Simulation summary

transition-state theory on HSE06-D3(BJ)//r²SCAN+rVV10 gives the reaction O-H* + RuCpEt(CO)2 → O-Ru(C5H5)(CO)2* + C2H6 (RuCpEt(CO)2 = dicarbonyl(cyclopentadienyl)(ethyl)ruthenium) on a-SiO2 slab with 4.1 surface OH per nm² (1.45 nm² slab cell, gas phase at 10 Pa) (remark: r2SCAN+rVV10 missed its lab check on sticking probabilities; an approximate top, which may be no true saddle; one patch of a glass that a learned potential made; the slab has a lower form) an Arrhenius activation energy for reaction from the adsorbed state (250 °C) of 1.10 eV, a lg(k/s⁻¹) for the reaction starting from the adsorbed state, 250 °C of 3.5, a log kb (base 10, backward reaction, s⁻¹) at 250 °C of -2.6 and a log10 of the fraction of impinging molecules that react at 250 °C of -5.6.